Sn2VO5 [P21/c, No. 14] / r2SCAN+U+rVV10 / density 5.96 g/cm³ / energy above competing phases 89 meV/atom
VPd2 [Pnma] / DFT-r2SCAN / density 9.99 g/cm³ / energy above competing phases 35 meV/atom / cohesive energy 4.57 eV/atom / states at Fermi level 0.79 per eV per atom
Fe9O14 [P21/c] / r2SCAN+U / density 5.18 g/cm³ / energy above competing phases 41 meV/atom
Os2HfSi [Fm-3m, No. 225] / DFT-r2SCAN / density 16.43 g/cm³ / energy above competing phases 161 meV/atom / cohesive energy 7.34 eV/atom
SrCu2F6 [C2/c] / DFT-r2SCAN / density 4.50 g/cm³ / energy above competing phases 40 meV/atom / cohesive energy 4.26 eV/atom
NbMoMn4InSn [P4/mmm, No. 123] / DFT-r2SCAN / density 8.12 g/cm³ / energy above competing phases 60 meV/atom / cohesive energy 3.85 eV/atom / states at Fermi level 0.49 per eV per atom
Ba3LaCuAs4 [Pc, No. 7] / DFT-r2SCAN / density 5.35 g/cm³ / energy above competing phases 47 meV/atom / cohesive energy 4.06 eV/atom
Ir2MoO7 [P42/mmc, No. 131] / r2SCAN+rVV10 / density 7.85 g/cm³ / energy above competing phases 249 meV/atom / cohesive energy 5.29 eV/atom / states at Fermi level 0.39 per eV per atom